First-principles data

Formula; Case; Method; Remark; lg(A/s⁻¹) for the forward reaction of the adsorbed reactant, T = 250 °C; log10 of the surface reaction rate constant relative to the adsorbed state, k in s⁻¹, T = 250 °C
a-SiO2 slab with 4.1 surface OH per nm²; "reaction O-[C3H9Si]* + HfCp(OMe)3 → O-Hf(C5H5)(OMe)2* + [C3H9Si]OMe (HfCp(OMe)3 = (cyclopentadienyl)trimethoxohafnium) at a full inhibitor layer of (dimethylamino)trimethylsilane (bound by SiMe3(NMe2) + H* → SiC3H9* + C2H7N; 2.8 per nm²), cell footprint 1.45 nm², gas pressure set to 10 Pa"; transition-state theory on r²SCAN+rVV10; "not checked against measurements; one patch of a glass that a learned potential made; the slab has a lower form; with estimated vibrations"; 7.3; -7.3